Simulation summary

compound; space group; case; functional; remark; result
(110)-oriented Ag₅La₄Sr surface; P4/mmm, tetragonal; 8.0 Å slab; DFT-r2SCAN; -; DOS near EF (about ±0.2 eV) 0.982 states/eV per atom
V₄N₃; -; slab cut parallel to the (100) plane, around 8 angstroms thick, outermost vanadium swapped out for niobium; DFT-HSE06; -; DOS near EF (about ±0.2 eV) 0.443 states/eV per atom
(100)-oriented Ir₄Ru surface; I4/m, tetragonal; 6.0 Å slab; MGGAC; -; DOS near EF (about ±0.2 eV) 1.377 states/eV per atom
(110)-oriented Al₃CuAg surface; I4mm, tetragonal; 5.9 Å slab; r2SCAN+D4; -; DOS near EF (about ±0.2 eV) 0.473 states/eV per atom
(101̄0)-oriented NiHf₆Se₂ surface; P6̄2m, hexagonal; 6.3 Å slab; DFT-HSE06; -; DOS near EF (about ±0.2 eV) 0.858 states/eV per atom
VCo8; I4/mmm; -; DFT-PBEsol; doubtful; "DOS near EF (about ±0.2 eV) 1.196 states/eV per atom; spin polarization P close to the Fermi level -56.44 %; arithmetic mean of the Voigt and Reuss shear moduli 120.5 GPa; Young's modulus (Voigt–Reuss–Hill average) 309.0 GPa; elastic stiffness constant C11 428.2 GPa; elastic stiffness constant C12 90.05 GPa"
Sn2HgS3; I4/mmm; (001) surface, 17.7 Å film; DFT (LDA); -; DOS near EF (about ±0.2 eV) 0.140 states/eV per atom
(101̄1)-oriented Ag₂Pt surface; P3̄m1, trigonal; 9.2 Å slab; DFT-PBEsol; doubtful; DOS near EF (about ±0.2 eV) 0.418 states/eV per atom
(100)-oriented AuV₅ surface; Cmmm, orthorhombic; 4.4 Å slab; r2SCAN+SOC; -; DOS near EF (about ±0.2 eV) 1.248 states/eV per atom
CrIr; P-6m2; -; r2SCAN+rVV10; -; "DOS near EF (about ±0.2 eV) 0.842 states/eV per atom; average Fermi velocity 4.279 10⁵ m/s"
(010)-oriented Hf₃P surface; Cmcm, orthorhombic; 5.1 Å slab; DFT-PBEsol; -; DOS near EF (about ±0.2 eV) 1.337 states/eV per atom
Rb4PtAs2; R-3m; (11-20) surface, 11.6 Å film; AM05; -; DOS near EF (about ±0.2 eV) 0.981 states/eV per atom
(112̄0)-oriented Cu₃Ca₂ surface; P3̄m1, trigonal; 8.2 Å slab; DFT-HSE06; -; DOS near EF (about ±0.2 eV) 0.466 states/eV per atom
AlCuCa; -; slab cut parallel to the (100) plane, roughly 14 angstroms thick, using the ordered phase's crystallographic axes; DFT-r2SCAN; -; DOS near EF (about ±0.2 eV) 0.412 states/eV per atom
Ca2Ag; I4/mcm; (101) surface, 12.2 Å film; DFT-HSE06; doubtful; DOS near EF (about ±0.2 eV) 0.653 states/eV per atom
TiTaCu; P4/nmm; -; HSEsol; -; DOS near EF (about ±0.2 eV) 0.735 states/eV per atom